Simulation summary

| Formula | Method | Remark | log10 of the upper limit to the rate constant in s⁻¹ at 300 °C in 100 Pa of N$_2$ |
|---|---|---|---|
| gas-phase reaction RhCp(CO)2 → Rh(CO)2 + Cp | a collision-limit estimate on ωB97M-V//PBE0-D3(BJ) with Lindemann falloff | not checked against measurements; unsure, as CCSD(T) disagrees | -13.1 |
| gas-phase reaction CH2C(OH)CHCO → CH2C(CH)OH + CO | a collision-limit estimate on PBE0-D3(BJ) with Lindemann falloff | not checked against measurements; a species has a lower, rearranged form; the products need a change of spin | -9.3 |